optB88-vdW//rev-vdW-DF2 gives the reaction Rh(CH2CHCHCH2)(Cp)* → Rh(CH2CHCHCH)(Cp)* + H* on Rh(111) precovered with 5.7 NH per nm² (1.57 nm² surface supercell) (remark: the same calculation in rev-vdW-DF2 missed its lab check on clean surfaces' barriers; it binds differently on the clean surface) a change in transition-state energy from the clean surface, with both energies relative to the gas of 1.95 eV.
RPBE//rev-vdW-DF2 predicts that the reaction Mo(PF3)6* → Mo(PF3)5* + PF3* on Mo(110) precovered with 6.8 NH per nm² (1.75 nm² cell) (remark: only an estimate, as no saddle converged; the clean surface's value is doubtful) has a change in transition-state energy from the clean surface, with both energies relative to the gas of -0.46 eV.
optB88-vdW//rev-vdW-DF2 predicts that the reaction Ir(cyclo[CCH2CH2CHCHCH2CH2CH])(MeCp)* → Ir(MeCp)* + cyclo[CCH2CH2CHCHCH2CH2CH]* on Ir(111) precovered with 3.7 N per nm² (1.61 nm² cell) (remark: the same calculation in rev-vdW-DF2 missed its lab check on clean surfaces' barriers; DFT didn't follow the whole path; the clean surface's cell may differ in width; the clean surface's value is doubtful) has a change in transition-state energy from the clean surface, with both energies relative to the gas of 0.78 eV.
r2SCAN+rVV10//rev-vdW-DF2 predicts that the dissociation of adsorbed H2O into adsorbed OH and H on Ru(10-15) with 1.8 preadsorbed Cp ligands per nm² (1.69 nm² surface supercell) (remark: the same calculation in rev-vdW-DF2 missed its lab check on clean surfaces' barriers; the clean surface's cell may differ in width) has a change in transition-state energy from the clean surface, with both energies relative to the gas of 0.35 eV.